Simulation summary

GaAl3P4 [P-43m], Mg on Ga's site, an ordered alloy, in the growth that favours it most, with chemical potentials relative to the elements of -1.25 eV for Mg and -0.86 eV for Ga by r2SCAN with HSE06 band edges + a hydrogenic model with r2SCAN's band mass (remark: not checked against measurements) -> defect formation energy ΔHD,q (q = 0, EF = EV) 1.67 eV